Simulation summary

compound  space group  case  theory  remark  result
NbSeTe  P-3m1  antimony-on-selenium substitution (Sb_Se), site fraction 1/8  r2SCAN+rVV10  -  N(E) within ~0.4 eV of EF 0.632 states/eV per atom
ordered In0.5Ga0.5S0.25Se0.75  P3m1  -  r2SCAN+D3(BJ)  -  calculated energy gap 1.0 eV
Si2GeN4  I-42d  -  HSE06@PBE  -  calculated energy gap 4.6 eV
GeSiN2O  Cc  -  PBE  -  calculated Eg^dir 3.661 eV
ordered ScGa0.5Al0.5O3  R3  -  PBE  -  formation energy referenced to the R3 phases of Sc3AlO6 and Ga3AlO6 9.482 meV/atom
ordered Ga0.25Al0.75P0.25Sb0.75  Pm  -  PBEsol  -  longitudinal wave speed cL in a polycrystal 4.876 km/s; vt (polycrystal) 2.720 km/s; elastic Debye temperature θD 301.8 K
W2MoS3Se3  Cm  nanosheet, 1 monolayer  PBE+D3(BJ)  doubtful  electron affinity χ 3.9 eV
Al3Nb3N8  P-6  -  SevenNet-l3i5 (machine-learned potential)  -  stiffness matrix element C44 34.49 GPa; highest Γ-point phonon frequency of the simulation cell 895.7 cm^-1; Poisson's ratio νH in the Hill approximation 0.386; longitudinal wave speed cL in a polycrystal 6.770 km/s; vt (polycrystal) 2.923 km/s; elastic Debye temperature θD 404.4 K